DFT results

Within r2SCAN+rVV10, an interstitial Mo atom (Moᵢ) in Ge₄SeS₃ (space group P1̄) (ordered alloy) (remark: this charge state isn't settled) is found to have a nearest-neighbour distance dNN of Mo (neighbour: S), charge +3 of 2.41 Å.